Simulation summary

crystal	symmetry	functional	average nearest-neighbor distance at the 8-coordinate Ca site [Å]
Ca2SiF8	C2/m	r2SCAN	2.365